First-principles data

According to HSE06 hybrid DFT, hydrogen interstitial near the heterointerface of an amorphous Y2O3 film on amorphous SiO2 (site in a-Y2O3 at 3.8 Å from interface no. 1, bound to 1 O in the +2 state and to 3 Y in the -1 state) (remark: one site in one model; its depth differs with its charge; this method missed its lab check) has a thermodynamic transition level ε(+1/-1) relative to the valence band maximum of amorphous Y2O3 of 3.18 eV, a trap depth below the conduction band of amorphous Y2O3, +1/-1 transition of 1.98 eV, a thermodynamic transition level ε(+1/-1) relative to the valence band maximum of amorphous SiO2 of 4.74 eV and a trap depth below the conduction band of amorphous SiO2, +1/-1 transition of 2.74 eV.